Relaxed structures from a DFT study of Zn on Si's site at the 30° Shockley partial in Si (Fd-3m)

They can include metastable forms and reference structures, such as a clean host or a free molecule. Learned potentials proposed many of the starting structures, and made any amorphous part.

The defect in the dipole's cell (Si575Zn), relaxed in r2SCAN:
576
Lattice="20.5541 -18.8822 0.9265 19.5229 18.8822 -0.7957 0 0 15.3992" pbc="T T T"
Si 11.992 9.021 -0.313
Si 27.565 9.833 -0.266
Si 25.383 6.676 -0.169
Si 25.362 9.025 -0.183
Si 14.233 9.801 -0.201
Si 14.257 12.167 -0.183
Si 16.555 3.529 -0.08
Si 23.232 3.531 -0.06
Si 16.502 5.885 -0.148
Si 23.175 5.884 -0.119
Si 18.728 6.665 -0.119
Si 18.707 9.021 -0.139
Si 20.931 9.805 -0.134
Si 20.938 12.162 -0.11
Si 16.496 12.951 -0.123
Si 23.157 12.95 -0.135
Si 16.554 15.312 -0.055
Si 23.191 15.306 -0.072
Si 21.025 2.741 -0.038
Si 18.794 16.105 -0.028
Si 12.384 -0.41 0.141
Si 18.929 -0.397 0.087
Si 14.557 0.388 0.072
Si 21.137 0.387 0.071
Si 12.425 -2.777 0.265
Si 25.764 -2.751 0.27
Si 28.085 -6.673 0.415
Si 10.289 -6.031 0.432
Si 10.285 -3.724 0.433
Si 30.323 -5.86 0.522
Si 30.324 -3.477 0.473
Si 8.047 -6.719 0.552
Si 5.875 -2.771 0.665
Si 32.589 -2.727 0.821
Si 5.951 -0.391 0.842
Si 3.786 0.41 0.929
Si 39.513 -0.406 1.034
Si 37.307 0.399 1.074
Si 32.782 -0.379 1.233
Si 4.059 2.764 1.155
Si 6.328 3.529 1.239
Si 6.373 5.892 1.318
Si 33.098 3.604 1.417
Si 33.124 5.945 1.466
Si 8.624 6.642 1.52
Si 30.887 2.879 1.644
Si 28.689 6.744 1.62
Si 28.681 9.076 1.637
Si 10.876 9.829 1.587
Si 9.187 -0.622 1.714
Si 10.951 2.692 1.681
Si 13.137 5.875 1.684
Si 26.5 5.905 1.749
Si 15.358 9.023 1.737
Si 13.176 3.513 1.765
Si 26.541 3.551 1.809
Si 19.846 5.879 1.815
Si 15.369 6.662 1.761
Si 22.062 6.664 1.807
Si 22.038 9.017 1.788
Si 17.589 9.807 1.782
Si 24.253 9.803 1.752
Si 17.605 12.167 1.805
Si 24.253 12.151 1.773
Si 19.834 12.953 1.822
Si 17.686 2.742 1.868
Si 24.346 2.747 1.871
Si 19.902 3.524 1.877
Si 19.885 15.311 1.89
Si 22.109 16.108 1.875
Si 15.607 -0.4 2.045
Si 22.269 -0.402 2.001
Si 28.811 -0.386 1.998
Si 11.249 0.367 2.038
Si 17.815 0.39 2.011
Si 24.468 0.393 1.981
Si 17.939 -16.119 2.074
Si 20.171 -15.324 2.061
Si 20.228 -12.966 2.141
Si 20.182 -3.537 2.119
Si 15.731 -2.753 2.13
Si 22.4 -2.754 2.13
Si 15.813 -12.16 2.193
Si 22.46 -12.182 2.162
Si 15.818 -9.81 2.223
Si 22.481 -9.822 2.195
Si 18.034 -9.027 2.189
Si 24.715 -9.045 2.246
Si 18.016 -6.674 2.179
Si 24.707 -6.683 2.229
Si 13.573 -5.903 2.24
Si 20.233 -5.892 2.173
Si 13.531 -3.55 2.191
Si 26.902 -3.534 2.238
Si 11.387 -9.06 2.343
Si 26.938 -5.897 2.311
Si 9.17 -2.882 2.325
Si 29.125 -2.714 2.324
Si 30.873 0.618 2.26
Si 29.199 -9.859 2.408
Si 11.376 -6.723 2.368
Si 31.451 -6.674 2.476
Si 6.941 -5.95 2.496
Si 6.96 -3.613 2.541
Si 33.698 -5.913 2.657
Si 33.741 -3.547 2.726
Si 7.254 0.367 2.691
Si 36.007 -2.778 2.803
Si 2.702 -0.405 2.839
Si 0.507 0.4 2.881
Si 36.274 -0.421 3.007
Si 34.11 0.386 3.078
Si 7.474 2.706 3.148
Si 34.189 2.765 3.289
Si 32.024 6.718 3.415
Si 9.746 3.43 3.536
Si 29.789 3.722 3.544
Si 9.752 5.821 3.479
Si 29.783 6.033 3.544
Si 11.993 9.022 3.538
Si 11.988 6.642 3.582
Si 14.232 9.807 3.649
Si 27.577 9.827 3.587
Si 14.322 2.734 3.732
Si 27.653 2.772 3.732
Si 16.498 5.878 3.703
Si 23.182 5.884 3.732
Si 18.723 6.663 3.731
Si 25.391 6.68 3.682
Si 18.707 9.021 3.71
Si 25.366 9.03 3.668
Si 20.93 9.807 3.715
Si 14.254 12.175 3.668
Si 20.943 12.165 3.737
Si 16.495 12.95 3.733
Si 23.165 12.953 3.712
Si 21.03 2.741 3.814
Si 16.549 3.522 3.773
Si 23.236 3.53 3.793
Si 16.547 15.31 3.803
Si 23.213 15.311 3.772
Si 18.786 16.104 3.828
Si 18.963 -0.396 3.933
Si 25.529 -0.399 3.947
Si 21.166 0.389 3.924
Si 27.7 0.404 3.895
Si 21.262 -16.116 3.98
Si 16.872 -15.314 4.028
Si 23.507 -15.323 4.01
Si 19.063 -2.75 4.035
Si 12.232 -0.428 4.048
Si 14.448 0.385 3.953
Si 16.91 -12.957 4.1
Si 23.569 -12.964 4.089
Si 19.131 -12.173 4.076
Si 19.143 -9.816 4.11
Si 21.367 -9.034 4.117
Si 21.351 -6.677 4.107
Si 16.905 -5.891 4.105
Si 23.577 -5.899 4.138
Si 16.854 -3.539 4.055
Si 23.529 -3.543 4.078
Si 12.419 -2.773 4.122
Si 25.748 -2.748 4.125
Si 25.813 -12.19 4.159
Si 12.507 -9.832 4.238
Si 25.841 -9.823 4.185
Si 14.712 -9.028 4.158
Si 14.694 -6.678 4.153
Si 28.082 -9.045 4.304
Si 28.092 -6.665 4.261
Si 10.245 -5.91 4.289
Si 10.226 -3.55 4.297
Si 30.345 -3.457 4.304
Si 8.043 -6.712 4.407
Si 30.331 -5.846 4.359
Si 5.915 -2.787 4.507
Si 32.631 -2.738 4.648
Si 6.123 -0.426 4.626
Si 3.912 0.394 4.729
Si 30.937 0.617 4.721
Si 39.494 -0.409 4.931
Si 32.992 -0.403 4.984
Si 37.306 0.398 4.984
Si 4.074 2.756 4.993
Si 6.34 3.518 5.072
Si 33.132 3.617 5.24
Si 6.381 5.886 5.158
Si 33.138 5.954 5.315
Si 30.932 2.873 5.372
Si 8.628 6.642 5.365
Si 10.874 9.837 5.434
Si 10.922 2.679 5.545
Si 13.128 5.864 5.537
Si 28.695 6.735 5.504
Si 28.685 9.07 5.502
Si 13.16 3.497 5.619
Si 26.502 5.904 5.603
Si 15.363 6.654 5.61
Si 15.357 9.016 5.582
Si 22.036 9.017 5.637
Si 17.59 9.801 5.631
Si 24.251 9.802 5.602
Si 24.247 12.15 5.627
Si 29.006 -0.35 5.739
Si 17.69 2.743 5.717
Si 24.352 2.746 5.726
Si 19.905 3.526 5.727
Si 26.547 3.55 5.657
Si 19.847 5.881 5.664
Si 22.063 6.664 5.655
Si 17.611 12.16 5.652
Si 19.84 12.95 5.67
Si 19.893 15.308 5.733
Si 22.12 16.108 5.716
Si 17.839 0.392 5.84
Si 17.95 -16.116 5.937
Si 20.177 -15.317 5.922
Si 15.641 -0.4 5.854
Si 22.266 -0.4 5.88
Si 24.465 0.393 5.872
Si 20.232 -12.96 5.995
Si 15.824 -12.152 6.041
Si 22.462 -12.173 6.015
Si 22.486 -9.814 6.046
Si 18.039 -9.023 6.04
Si 18.017 -6.671 6.033
Si 20.234 -5.89 6.026
Si 13.537 -3.554 6.04
Si 20.183 -3.535 5.973
Si 15.736 -2.754 5.973
Si 22.401 -2.754 5.986
Si 11.092 0.348 5.987
Si 15.823 -9.803 6.074
Si 24.72 -9.034 6.097
Si 24.718 -6.67 6.077
Si 13.578 -5.906 6.082
Si 26.926 -3.511 6.08
Si 11.388 -9.063 6.169
Si 11.38 -6.727 6.168
Si 26.953 -5.88 6.156
Si 29.161 -2.688 6.154
Si 29.2 -9.857 6.255
Si 31.446 -6.661 6.324
Si 9.143 -2.87 6.302
Si 6.931 -5.947 6.351
Si 6.94 -3.612 6.42
Si 33.694 -5.907 6.512
Si 33.737 -3.539 6.587
Si 2.775 -0.405 6.643
Si 7.085 0.395 6.643
Si 35.999 -2.77 6.662
Si 0.584 0.399 6.701
Si 36.179 -0.405 6.895
Si 9.139 -0.618 6.956
Si 33.986 0.424 6.975
Si 7.443 2.723 7.017
Si 34.163 2.787 7.146
Si 9.743 5.826 7.332
Si 32.032 6.723 7.264
Si 9.73 3.439 7.392
Si 29.856 3.568 7.375
Si 29.829 5.926 7.381
Si 11.983 6.644 7.431
Si 11.991 9.024 7.384
Si 27.563 9.84 7.428
Si 25.385 6.674 7.532
Si 25.362 9.024 7.516
Si 14.234 9.798 7.493
Si 14.261 12.163 7.508
Si 14.334 2.734 7.578
Si 27.674 2.773 7.575
Si 16.554 3.53 7.621
Si 23.236 3.529 7.643
Si 16.501 5.885 7.552
Si 23.177 5.883 7.582
Si 18.726 6.666 7.581
Si 18.707 9.023 7.562
Si 20.93 9.806 7.566
Si 20.937 12.163 7.591
Si 16.5 12.946 7.577
Si 23.156 12.952 7.565
Si 16.56 15.305 7.645
Si 23.19 15.308 7.629
Si 27.899 0.43 7.699
Si 21.029 2.74 7.665
Si 18.801 16.104 7.672
Si 21.282 -16.115 7.828
Si 12.381 -0.41 7.841
Si 18.935 -0.396 7.797
Si 25.679 -0.389 7.77
Si 14.555 0.388 7.772
Si 21.146 0.387 7.788
Si 16.862 -15.315 7.883
Si 23.522 -15.323 7.854
Si 23.577 -12.964 7.935
Si 19.131 -12.171 7.929
Si 16.848 -3.534 7.907
Si 23.548 -3.532 7.926
Si 19.057 -2.749 7.887
Si 16.909 -12.956 7.952
Si 25.82 -12.194 8.004
Si 19.147 -9.813 7.96
Si 25.844 -9.825 8.032
Si 14.709 -9.028 8.01
Si 21.371 -9.03 7.968
Si 14.686 -6.679 8.006
Si 21.361 -6.672 7.955
Si 16.897 -5.888 7.957
Si 23.588 -5.89 7.987
Si 12.424 -2.777 7.964
Si 25.777 -2.743 7.972
Si 12.495 -9.813 8.089
Si 28.092 -6.662 8.11
Si 10.288 -6.03 8.131
Si 10.284 -3.722 8.132
Si 28.084 -9.043 8.152
Si 8.045 -6.714 8.249
Si 30.327 -5.836 8.212
Si 30.335 -3.443 8.159
Si 5.874 -2.769 8.366
Si 32.612 -2.726 8.509
Si 5.947 -0.389 8.542
Si 3.781 0.41 8.631
Si 39.557 -0.41 8.747
Si 37.37 0.397 8.789
Si 32.892 -0.386 8.899
Si 4.058 2.764 8.856
Si 6.327 3.528 8.939
Si 6.373 5.892 9.017
Si 33.123 3.618 9.115
Si 33.14 5.955 9.17
Si 8.623 6.643 9.219
Si 30.917 2.899 9.339
Si 28.695 6.744 9.297
Si 28.683 9.076 9.322
Si 10.873 9.834 9.282
Si 9.183 -0.622 9.412
Si 10.949 2.692 9.38
Si 13.136 5.876 9.383
Si 26.51 5.901 9.444
Si 15.357 9.025 9.436
Si 13.174 3.513 9.464
Si 26.562 3.546 9.507
Si 19.845 5.88 9.515
Si 15.367 6.664 9.461
Si 22.062 6.664 9.506
Si 22.038 9.018 9.488
Si 17.588 9.807 9.483
Si 24.253 9.803 9.45
Si 17.605 12.166 9.508
Si 24.253 12.151 9.472
Si 19.834 12.952 9.524
Si 17.685 2.743 9.568
Si 24.366 2.745 9.569
Si 19.903 3.526 9.576
Si 19.884 15.309 9.593
Si 22.109 16.107 9.577
Si 15.604 -0.399 9.745
Si 22.317 -0.395 9.708
Si 28.941 -0.348 9.715
Si 11.245 0.367 9.737
Si 17.811 0.391 9.712
Si 24.538 0.394 9.689
Si 17.955 -16.117 9.783
Si 20.181 -15.319 9.769
Si 20.235 -12.962 9.843
Si 20.19 -3.531 9.819
Si 15.73 -2.752 9.83
Si 22.411 -2.749 9.83
Si 15.825 -12.15 9.894
Si 22.466 -12.177 9.863
Si 15.825 -9.802 9.924
Si 22.487 -9.817 9.895
Si 18.041 -9.021 9.888
Si 24.721 -9.038 9.946
Si 18.022 -6.668 9.879
Si 24.717 -6.674 9.927
Si 13.573 -5.901 9.939
Si 20.24 -5.886 9.872
Si 13.531 -3.549 9.891
Si 26.929 -3.52 9.936
Si 31.032 0.644 9.906
Si 11.387 -9.057 10.042
Si 26.95 -5.887 10.009
Si 9.168 -2.881 10.024
Si 29.158 -2.695 10.032
Si 29.199 -9.858 10.105
Si 11.376 -6.72 10.066
Si 31.447 -6.666 10.17
Si 6.94 -5.95 10.196
Si 6.959 -3.613 10.241
Si 33.702 -5.926 10.348
Si 33.751 -3.569 10.41
Si 7.251 0.367 10.391
Si 36.014 -2.781 10.501
Si 2.711 -0.406 10.55
Si 0.519 0.397 10.599
Si 36.314 -0.429 10.707
Si 34.148 0.363 10.767
Si 7.474 2.706 10.848
Si 34.174 2.746 10.995
Si 32.027 6.728 11.112
Si 9.746 3.43 11.236
Si 29.799 3.76 11.233
Si 9.751 5.821 11.178
Si 29.781 6.059 11.226
Si 11.991 9.024 11.236
Si 11.987 6.644 11.28
Si 14.23 9.807 11.35
Si 27.58 9.82 11.281
Si 14.32 2.735 11.431
Si 27.675 2.785 11.437
Si 16.496 5.881 11.402
Si 23.186 5.884 11.428
Si 18.722 6.663 11.431
Si 25.395 6.679 11.376
Si 18.706 9.021 11.41
Si 25.368 9.029 11.365
Si 20.93 9.807 11.415
Si 14.25 12.176 11.371
Si 20.943 12.165 11.438
Si 16.491 12.95 11.435
Si 23.166 12.952 11.413
Si 21.035 2.743 11.51
Si 16.547 3.524 11.471
Si 23.244 3.529 11.487
Si 16.541 15.31 11.507
Si 23.213 15.31 11.473
Si 18.781 16.103 11.53
Si 18.968 -0.394 11.627
Si 21.176 0.39 11.612
Si 21.267 -16.117 11.686
Si 16.86 -15.321 11.732
Si 23.51 -15.323 11.715
Si 19.065 -2.748 11.732
Si 12.229 -0.428 11.746
Si 25.63 -0.389 11.663
Si 14.444 0.386 11.651
Si 27.844 0.428 11.65
Si 16.909 -12.962 11.802
Si 23.57 -12.965 11.791
Si 19.13 -12.173 11.777
Si 19.144 -9.814 11.81
Si 21.37 -9.031 11.817
Si 21.357 -6.672 11.805
Si 16.907 -5.888 11.804
Si 23.586 -5.893 11.837
Si 16.856 -3.536 11.754
Si 23.544 -3.532 11.776
Si 12.418 -2.773 11.822
Si 25.774 -2.744 11.826
Si 25.813 -12.192 11.86
Si 12.51 -9.825 11.937
Si 25.84 -9.826 11.884
Si 14.715 -9.022 11.858
Si 14.696 -6.674 11.852
Si 28.08 -9.051 12.004
Si 28.088 -6.674 11.961
Si 10.245 -5.91 11.988
Si 10.226 -3.55 11.996
Si 30.337 -3.476 12.021
Si 8.044 -6.718 12.103
Si 30.323 -5.858 12.063
Si 5.916 -2.789 12.208
Si 32.634 -2.805 12.336
Si 6.128 -0.428 12.33
Si 3.918 0.391 12.436
Zn 30.85 0.649 12.443
Si 32.928 -0.493 12.566
Si 39.486 -0.411 12.646
Si 37.291 0.391 12.698
Si 4.077 2.755 12.695
Si 6.341 3.517 12.773
Si 33.073 3.596 12.93
Si 6.381 5.885 12.859
Si 33.125 5.937 13.009
Si 30.839 2.892 13.091
Si 8.628 6.639 13.065
Si 10.873 9.831 13.135
Si 10.923 2.679 13.245
Si 13.127 5.865 13.236
Si 28.696 6.735 13.203
Si 28.685 9.069 13.202
Si 13.16 3.498 13.319
Si 26.501 5.908 13.301
Si 15.362 6.656 13.311
Si 15.355 9.019 13.284
Si 22.038 9.016 13.336
Si 17.589 9.801 13.332
Si 24.252 9.8 13.3
Si 24.249 12.148 13.326
Si 17.689 2.744 13.414
Si 24.354 2.749 13.423
Si 19.905 3.526 13.422
Si 26.549 3.556 13.355
Si 19.848 5.881 13.361
Si 22.064 6.663 13.351
Si 17.609 12.161 13.354
Si 19.838 12.95 13.371
Si 19.89 15.308 13.434
Si 22.119 16.107 13.416
Si 15.639 -0.4 13.55
Si 17.837 0.392 13.531
Si 17.94 -16.121 13.638
Si 20.169 -15.321 13.623
Si 22.272 -0.4 13.563
Si 29.041 -0.385 13.605
Si 24.477 0.394 13.551
Si 20.227 -12.964 13.696
Si 15.813 -12.157 13.737
Si 22.458 -12.178 13.716
Si 22.482 -9.818 13.746
Si 18.036 -9.025 13.739
Si 18.017 -6.671 13.732
Si 20.235 -5.89 13.724
Si 13.537 -3.553 13.739
Si 20.184 -3.534 13.67
Si 15.736 -2.753 13.671
Si 22.404 -2.753 13.68
Si 11.093 0.348 13.687
Si 15.819 -9.806 13.773
Si 24.716 -9.042 13.797
Si 24.711 -6.679 13.778
Si 13.578 -5.905 13.782
Si 26.92 -3.533 13.783
Si 11.388 -9.062 13.868
Si 11.38 -6.726 13.868
Si 26.946 -5.898 13.858
Si 29.157 -2.722 13.887
Si 29.199 -9.861 13.955
Si 31.44 -6.671 14.027
Si 9.144 -2.871 14.002
Si 6.935 -5.954 14.051
Si 6.942 -3.618 14.12
Si 33.686 -5.914 14.219
Si 33.728 -3.548 14.301
Si 2.773 -0.406 14.348
Si 7.091 0.394 14.344
Si 35.981 -2.77 14.363
Si 0.578 0.397 14.407
Si 36.075 -0.398 14.57
Si 33.818 0.415 14.64
Si 9.143 -0.619 14.658
Si 7.446 2.723 14.718
Si 34.11 2.767 14.834
Si 9.744 5.825 15.033
Si 32.022 6.718 14.96
Si 9.732 3.438 15.093
Si 29.825 3.594 15.09
Si 29.811 5.941 15.102
Si 11.984 6.643 15.132
Si 14.334 2.735 15.277
Si 27.65 2.774 15.284
Si 27.812 0.421 15.413
Si 21.279 -16.117 15.526
Si 25.61 -0.398 15.479
Si 16.826 -15.33 15.574
Si 23.521 -15.325 15.553
Si 16.891 -12.968 15.649
Si 23.575 -12.967 15.634
Si 19.117 -12.18 15.627
Si 16.846 -3.536 15.606
Si 23.536 -3.539 15.625
Si 19.056 -2.75 15.583
Si 25.818 -12.198 15.704
Si 19.139 -9.821 15.659
Si 25.841 -9.83 15.732
Si 14.706 -9.03 15.709
Si 21.364 -9.036 15.667
Si 14.684 -6.68 15.705
Si 21.353 -6.678 15.655
Si 16.896 -5.89 15.656
Si 23.581 -5.898 15.687
Si 12.492 -9.817 15.788
Si 28.08 -9.051 15.854
